## Pd₃Si₂ in #166, biaxially strained by -2.4% in the (0001) plane
GGA-PBEsol results
lowest optical phonon at the zone centre (negative if imaginary): 62.32 cm⁻¹

## BeZn3Te4 in P-43m, -1.5% biaxial strain in the (001) plane
GGA-PBEsol results
remark: without LO-TO splitting
highest zone-center phonon: 442 cm⁻¹

## Hf₂Ti₃N₄ in #164
PBEsol+DMFT results
theoretical band gap: 0.00 eV

## MgNb2Rh3 in P4/mmm
HSE results
elastic constant C33: 260.8 GPa
elastic constant C44: 84.22 GPa
Poisson's ratio (Hill average): 0.365

## YHBrI in #186, uniaxial [0001] strain of -1%
RS-DDH results
theoretical band gap: 4.56 eV

## trifluorophosphine sulfide in #31
PET-MAD-S 1.6+D3(BJ) (machine-learned potential) results
bulk modulus: 8 GPa

## HfPt₂S₂Se₄ in #8
BEEF-vdW results
remark: doubtful: it relaxed to a cell whose proportions differ from the given one's by over 8%
volume: 24.5 Å³ per atom

## rhombohedral dibismuth triselenide in #166, uniaxial [112̄0] strain of +2.4%
r2SCAN+D3(BJ) results
energy relative to the unstrained cell: 3.265 meV/atom
uniaxial stress, positive in tension: 1.498 GPa

## Ti₃MoN₄ in #187
HSE results
lowest optical phonon at the zone centre (negative if imaginary): 238.7 cm⁻¹

## Sc₂Ni₂Ge in #71, biaxially strained by +2% in the (010) plane
GGA-PBEsol results
remark: without LO-TO splitting
highest zone-center phonon: 277 cm⁻¹

## AgCuHgSnS₄ in #82, biaxially strained by +1% in the (100) plane
MACE-MPA-0 (machine-learned potential) results
volume: 23.7 Å³ per atom

## Nb3AlC2 in P63/mmc
HSE results
theoretical band gap: 0.00 eV

## CsTiO₆I in #149
r2SCAN+D3(BJ) results
formation energy: -1.72 eV per atom

## RbB₃S₅ in #1
HSE results
theoretical band gap: 3.54 eV

## In₃Ga₂Sb₅ in #119
AK13 results
theoretical smallest direct gap: 0.254 eV

## ZrSnO₄ in #119, biaxially strained by +0.8% in the (001) plane
TM results
volume: 14.4 Å³ per atom